Compound	Space group	Case	Functional	Result
Co3In2S2	R-3m	(10-11) surface, ending in S over Co2In	DFT (r2SCAN)	work function 5.32 eV
Pt4Ni3Ta (101) surface	#139	outermost layer Ni, subsurface Pt, Ni, Pt and Ni	DFT (r2SCAN)	work function 4.63 eV
baddeleyite-type HfO2	-	F–Al defect pair (F_O–Al_Hf)	PBE0	binding energy (positive if they attract) (Al_Hf(0) + F_O(+1) → Al_Hf–F_O(+1)) 0.21 eV; binding energy (positive if they attract) (Al_Hf(-1) + F_O(+1) → Al_Hf–F_O(0)) 0.68 eV
Mg0.889Zn0.111Te	#216	random solid solution	r2SCAN+rVV10	mixing energy 6.1 meV/atom; interaction parameter 0.124 eV per shared site; density 3.96 g/cm³; volume above Vegard's law -0.1 %